Calculated properties

Calculations on the reaction Si-CH3 + HBr → Si-Br + CH4 of one molecule with one Si-CH3 bond in low-k organosilicate glass (SiCOH) with a 1:1 CH3:Si ratio (Si₂₂C₂₂O₃₃H₆₆ supercell) (one bond selected for low E_product, r = 1.85 Å, θ(Si–C–X) = 111°/111°/112°, nearest neighbors of attacked Si: 2 O and 2 C, of leaving C: 3 H and 1 Si) with r2SCAN+rVV10 (remark: this method missed its lab check on reaction energies; the glass is a bond-switching model) yield a free energy of reaction (each gas at 1 bar, with the by-product removed to the gas, 25 °C) of -1.08 eV, a free energy of reaction (each gas at 1 bar, with the by-product removed to the gas, 400 °C) of -1.04 eV and a free energy of reaction (each gas at 1 bar, with the by-product removed to the gas, 900 °C) of -0.94 eV.